Computed values

According to GGA-PBEsol, randomly placed W atoms on Ni sites in NiSi (Pnma) (12.0 per 100 lattice sites, or 24% of the Ni sites) (remark: a cell changed shape, which a film might not allow) has a typical d_NN(W–W) of 2.68 Å, a typical distance d(W–Ni) to the closest Ni atom of 2.73 Å, a typical distance d(W–Si) to the closest Si atom of 2.44 Å, a typical d_NN(Ni–Ni) of 2.69 Å, a typical distance d(Ni–Si) to the closest Si atom of 2.29 Å and a typical d_NN(Si–Si) of 2.58 Å.